First-principles data

According to DFT-LDA, the (101) surface of Y3Ag2In [P4/mmm] (13.7 Å film) (remark: doubtful: it includes the strain energy of another functional's geometry) has a surface energy γ of 1.41 J/m^2.

According to GGA-PBEsol, the (010) surface of GeSiO4 [Pc] (14.2 Å film) has a surface energy γ of 1.52 J/m^2.

According to HISS, CsBH₄ (110) [F4̄3m, cubic] (12.8-Å-thick slab) (remark: doubtful: it includes the strain energy of another functional's geometry) has a surface energy γ of 0.17 J/m^2.

According to HSE, PdCaGe (010) [P2₁/c, monoclinic] (11.4-Å-thick slab) (remark: doubtful: it includes the strain energy of another functional's geometry) has a surface energy γ of 1.08 J/m^2.

At the HSE level, the (001) surface of Sc4O5 [I4/m] (8.6 Å film) (remark: doubtful: it includes the strain energy of another functional's geometry) shows a surface energy γ of 0.91 J/m^2.

At the PBEsol+SOC level, Cu₂NiIr (110) [P4mm, tetragonal] (3.7-Å-thick slab) (remark: doubtful: it includes the strain energy of another functional's geometry) shows a surface energy γ of 2.42 J/m^2.

At the HSE level, Pd₂La₂Ca (100) [P4/mbm, tetragonal] (11.9-Å-thick slab) (remark: doubtful: it includes the strain energy of another functional's geometry) shows a surface energy γ of 0.86 J/m^2.

According to BEEF-vdW, Ag₅La₄Ca (110) [P4/mmm, tetragonal] (10.5-Å-thick slab) (remark: doubtful: it includes the strain energy of another functional's geometry) has a surface energy γ of 0.77 J/m^2.

At the HSE level, CdBaOS (112̄0) [P6₃mc, hexagonal] (6.3-Å-thick slab) shows a surface energy γ of 0.55 J/m^2.

At the PET-MAD-S 1.6 (machine-learned potential) level, ordered CdS₀.₅Te₀.₅ (112̄0) [R3m, rhombohedral] (8.7-Å-thick slab) shows a surface energy γ of 0.27 J/m^2.

At the EAM (force field) level, CuNi₂Ti (110) [P4/mmm, tetragonal] (10.7-Å-thick slab) shows a surface energy γ of 1.61 J/m^2.

At the PET-OMat-S (machine-learned potential) level, Ni₄TiMg₃ (110) [P4/mmm, tetragonal] (4.2-Å-thick slab) shows a surface energy γ of 1.22 J/m^2.

According to PET-OMat-S (machine-learned potential), Ir₃Nb (0001) [P6₃/mmc, hexagonal] (8.9-Å-thick slab) has a surface energy γ of 2.38 J/m^2.

At the vdW-DF3-opt1 level, In₂Ni₃ (101̄1) [P6₃/mmc, hexagonal] (8.5-Å-thick slab) (remark: doubtful: it includes the strain energy of another functional's geometry) shows a surface energy γ of 1.43 J/m^2.

At the r²SCAN+SOC level, Mo₂WTa₃ (100) [Cmmm, orthorhombic] (11.5-Å-thick slab) shows a surface energy γ of 2.80 J/m^2.

According to GGA-PBEsol, Pt₅Co₃Fe₂ (110) [P4/mmm, tetragonal] (7.6-Å-thick slab) has a surface energy γ of 2.54 J/m^2.

At the HSE level, Y₂SrS₃ (112̄0) [P3̄m1, trigonal] (7.9-Å-thick slab) (remark: doubtful: it includes the strain energy of another functional's geometry) shows a surface energy γ of 1.02 J/m^2.

According to HSE, Ir₂BaBAs (100) [I4mm, tetragonal] (11.9-Å-thick slab) (remark: doubtful: it includes the strain energy of another functional's geometry) has a surface energy γ of 1.28 J/m^2.

According to HISS, Al₄PtIr₃ (110) [P4/mmm, tetragonal] (4.1-Å-thick slab) (remark: doubtful: it includes the strain energy of another functional's geometry) has a surface energy γ of 2.52 J/m^2.

According to GGA-PBEsol, ordered W₀.₇₅Mo₀.₂₅C (112̄0) [P6̄m2, hexagonal] (4.3-Å-thick slab) has a surface energy γ of 4.12 J/m^2.

At the DFT-LDA level, NiCo₂VSi₅ (100) [Imm2, orthorhombic] (3.7-Å-thick slab) (remark: doubtful: it includes the strain energy of another functional's geometry) shows a surface energy γ of 2.21 J/m^2.

According to r²SCAN+SOC, the (010) surface of Y6CSe5 [C2/m] (5.9 Å film) (remark: doubtful: it includes the strain energy of another functional's geometry) has a surface energy γ of 0.89 J/m^2.

At the GGA-PBEsol level, Ga₃ZnLa (001) [P2₁/m, monoclinic] (5.7-Å-thick slab) shows a surface energy γ of 0.77 J/m^2.

According to r²SCAN, ordered Hf₀.₅Zr₀.₅Sb₀.₅As₀.₅ (112̄0) [P6̄m2, hexagonal] (3.9-Å-thick slab) has a surface energy γ of 1.02 J/m^2.